wurtzite gallium(III) nitride (P6_3mc), pair made of substitutional Mg on the Ga site and substitutional Zn on the Ga site (Mg_Ga–Zn_Ga), spin-polarized, total moment 1 μB at charge state -1 and 0 μB at charge state -2 by hybrid DFT (HSE06) (remark: the pair isn't bound at some charges; such values missed their lab check) -> luminescence band width at 0 K for capture of an electron by the defect with charge -1 0.41 eV, PL FWHM (0 K, hole capture, initial charge -2) 0.32 eV
m-hafnia, pair made of substitutional In on the Hf site and substitutional Nb on the Hf site (In_Hf–Nb_Hf), spin-polarized, total moment 0 μB at charge state 0 and 1 μB at charge state -1 by DFT (r2SCAN) (remark: the host also self-traps holes; such values missed their lab check) -> PL FWHM (0 K, hole capture, initial charge -1) 0.54 eV
w-aluminum nitride, N self-interstitial (N_i), spin-polarized, total moment 1 μB at charge state -2 and 0 μB at charge state -3 by hybrid DFT (HSE06) (remark: one charge is never the lowest (negative U); such values missed their lab check) -> PL FWHM (0 K, hole capture, initial charge -3) 0.63 eV
corundum (aluminum oxide), substitutional Ta on the Al site (Ta_Al), spin-polarized, total moment 1 μB at charge state +1 and 2 μB at charge state 0 by DD-r2SCAN (remark: such values missed their lab check) -> luminescence band width at 0 K for capture of an electron by the defect with charge +1 0.75 eV, PL FWHM (0 K, hole capture, initial charge 0) 0.72 eV
diamond cubic silicon (Fd-3m), pair made of Al on a lattice site and N on a lattice site (Al_Si–N_Si), spin-polarized, total moment 0 μB at charge state 0 and 1 μB at charge state -1 by hybrid DFT (HSE06) (remark: such values missed their lab check) -> PL FWHM (0 K, hole capture, initial charge -1) 0.11 eV